DFT results

crystal & space group & functional & per-atom electron population of the occupied Cu(3d) states & VBM-referenced center of mass of the occupied Cu 3d partial DOS [eV] & per-atom electron population of the occupied C(2p) states & VBM-referenced center of mass of the occupied C 2p partial DOS [eV] & per-atom electron population of the occupied O(2p) states & VBM-referenced center of mass of the occupied O 2p partial DOS [eV] \\
\hline
C28H20CuN6O8S2 & P-1, #2 & r2SCAN+rVV10 & 9.3 & -2.16 & 2.7 & -5.33 & 4.5 & -4.03 \\